Simulation summary

P63mc CdSe(11-20) on P21/c La2SiO5(100) by r²SCAN+rVV10 -> W$_{sep}$ 0.75 J m⁻², smallest cross-interface atomic separation 2.36 Å, interface dipole barrier 1.93 eV
Pnma Co$_{2}$Si (100) on a Fdd2 Sr$_{3}$P$_{4}$ (010) substrate by r²SCAN+rVV10 (remark: this method failed a lab check: work of separation) -> W$_{sep}$ 2.15 J m⁻²
I4$_{1}$/amd Sn (110) on an I4$_{1}$/amd MoB (001) substrate by r²SCAN+rVV10 -> W$_{sep}$ 2.03 J m⁻², smallest cross-interface atomic separation 2.33 Å, contact potential difference -0.10 eV
Fm-3m ErSb(100) on Pnma Mg2SiO4(100) by r²SCAN+rVV10 (remark: this method failed a lab check: work of separation) -> W$_{sep}$ 0.81 J m⁻²
P6/mmm YSi$_{2}$ (11$\bar{2}$0) on a Pmn2$_{1}$ Cu$_{3}$AsS$_{4}$ (010) substrate by r²SCAN+rVV10 (remark: this method failed a lab check: work of separation) -> W$_{sep}$ 1.52 J m⁻²
C2/m TaAs2(10-1) on Fm-3m SrSe(100) by r²SCAN+rVV10 (remark: this method failed a lab check: work of separation) -> W$_{sep}$ 0.48 J m⁻²
Pna21 BeSiN2(100) on C2/c Ta2O5(100) by r²SCAN+rVV10 -> W$_{sep}$ 2.56 J m⁻², smallest cross-interface atomic separation 1.67 Å, interface dipole barrier -0.09 eV
Fm$\bar{3}$m PbTe (110) on a P6$_{3}$/mmc MnTe (11$\bar{2}$0) substrate by r²SCAN+rVV10 -> W$_{sep}$ 0.44 J m⁻², smallest cross-interface atomic separation 2.85 Å, interface dipole barrier -0.47 eV
F$\bar{4}$3m ZnSe (110) on a P$\bar{4}$m2 InGaP$_{2}$ (100) [zincblende (110)] substrate, fit 3 by r²SCAN+rVV10 -> W$_{sep}$ 0.57 J m⁻², min. cross-interface atomic distance 2.31 Å, interface dipole potential step -0.21 eV
P$\bar{6}$m2 NbN (10$\bar{1}$0) on a P6$_{3}$mc AlN (10$\bar{1}$0) substrate by r²SCAN+rVV10 (remark: this method failed a lab check: work of separation) -> W$_{sep}$ 1.35 J m⁻²
I4/mcm Ni$_{2}$B (110) on a Pm$\bar{3}$m LaPd$_{3}$ (100) substrate by r²SCAN+rVV10 -> W$_{sep}$ 3.68 J m⁻², smallest cross-interface atomic separation 2.17 Å, contact potential difference -0.07 eV
Pnma Sr$_{3}$GeO (100) on a Fm$\bar{3}$m ZrO$_{2}$ (110) substrate by r²SCAN+rVV10 -> W$_{sep}$ 1.12 J m⁻², smallest cross-interface atomic separation 2.39 Å, interface dipole barrier -0.42 eV
Fm$\bar{3}$m VN (100) on a F$\bar{4}$3m CuBr (100) substrate by r²SCAN+rVV10 (remark: this method failed a lab check: work of separation) -> W$_{sep}$ 0.68 J m⁻²
P6/mmm VB$_{2}$ (10$\bar{1}$2) on an I$\bar{4}$2d CuInTe$_{2}$ (110) substrate by r²SCAN+rVV10 (remark: this method failed a lab check: work of separation) -> W$_{sep}$ 2.16 J m⁻²
Fm-3m ZrO2(111) on P63/mmc MoS2(0001) by r²SCAN+rVV10 -> W$_{sep}$ 0.36 J m⁻², smallest cross-interface atomic separation 3.02 Å, interface dipole barrier -0.02 eV
Pb (111) deposited on TaN-terminated Ta$_{2}$N (10$\bar{1}$1) by r²SCAN+rVV10 -> W$_{sep}$ 1.50 J m⁻², work of adhesion (lesser of the work of separation and twice the metal surface energy) 0.93 J m⁻², contact angle (CA) 0 °, interface distance d$_{int}$ 2.23 Å
Im$\bar{3}$m Mo (100) on a Fm$\bar{3}$m BaTe (100) substrate by r²SCAN+rVV10 (remark: this method failed a lab check: work of separation) -> W$_{sep}$ 1.37 J m⁻²
Rh (001) deposited on WO$_{3}$ ($\bar{1}$01) by r²SCAN+rVV10 (remark: this method failed a lab check: a work of adhesion's change between two substrates) -> W$_{sep}$ 0.91 J m⁻², work of adhesion (lesser of the work of separation and twice the metal surface energy) 0.91 J m⁻², contact angle (CA) 135 °
C2/m TaTe$_{2}$ (20$\bar{1}$) on a P6$_{3}$/mmc WSe$_{2}$ (0001) substrate by r²SCAN+rVV10 (remark: this method failed a lab check: work of separation) -> W$_{sep}$ 0.30 J m⁻²
R-3c Ba3W2O9(01-12) on Pnma Ca2Si(011) by r²SCAN+rVV10 -> W$_{sep}$ 0.83 J m⁻², smallest cross-interface atomic separation 2.15 Å, interface dipole barrier 0.55 eV
Pm-3m CsPbF3(100) on P42/mmc PtS(101) by r²SCAN+rVV10 -> W$_{sep}$ 0.71 J m⁻², smallest cross-interface atomic separation 2.12 Å, interface dipole barrier -1.93 eV
I4/mmm Ba$_{2}$ZnN$_{2}$ (001) on an I$\bar{4}$2d AgAlS$_{2}$ (101) substrate by r²SCAN+rVV10 -> W$_{sep}$ 1.11 J m⁻², smallest cross-interface atomic separation 1.79 Å, interface dipole barrier -2.64 eV
Pnma PtSi (100) on a P4mm BaTiO$_{3}$ (100) substrate by r²SCAN+rVV10 (remark: this method failed a lab check: work of separation) -> W$_{sep}$ 1.82 J m⁻²
P6$_{3}$/mmc C (0001) on a P2$_{1}$3 RuSi (110) substrate by r²SCAN+rVV10 (remark: this method failed a lab check: work of separation) -> W$_{sep}$ 0.38 J m⁻²
Fm-3m MgO(100) on 6H SiC(10-10) by r²SCAN+rVV10 -> W$_{sep}$ 1.33 J m⁻², min. cross-interface atomic distance 1.67 Å, interface dipole potential step -1.33 eV
F-43m AlSb(110) on I-42d CuAlTe2(110) by r²SCAN+rVV10 -> W$_{sep}$ 1.23 J m⁻², min. cross-interface atomic distance 2.51 Å, interface dipole potential step -0.01 eV
P$\bar{3}$m1 SrMg$_{2}$Bi$_{2}$ (0001) on a F$\bar{4}$3m GaSb (110) substrate by r²SCAN+rVV10 -> W$_{sep}$ 0.57 J m⁻², smallest cross-interface atomic separation 2.74 Å, interface dipole barrier -0.70 eV
RuAl (110) deposited on TeO$_{2}$ (101) by r²SCAN+rVV10 (remark: this method failed its lab check) -> W$_{sep}$ 1.29 J m⁻², work of adhesion (lesser of the work of separation and twice the metal surface energy) 1.29 J m⁻², contact angle (CA) 121 °
Pnma ZrGe(001) on Fm-3m Rh2P(111) by r²SCAN+rVV10 -> W$_{sep}$ 2.95 J m⁻², smallest cross-interface atomic separation 2.55 Å, contact potential difference -0.76 eV
Al(111) on MgF2(110) (rutile structure) by r²SCAN+rVV10 (remark: this method failed a lab check: a work of adhesion's change between two substrates) -> W$_{sep}$ 0.42 J m⁻², work of adhesion (lesser of the work of separation and twice the metal surface energy) 0.42 J m⁻², contact angle (CA) 126 °
Pm$\bar{3}$m ScAl$_{3}$ (100) on a Fm$\bar{3}$m PbS (100) substrate by r²SCAN+rVV10 (remark: this method failed a lab check: work of separation) -> W$_{sep}$ 1.67 J m⁻²
I4/mcm KN3(100) on Fm-3m ZrO2(111) by r²SCAN+rVV10 -> W$_{sep}$ 0.58 J m⁻², smallest cross-interface atomic separation 2.35 Å, interface dipole barrier -1.36 eV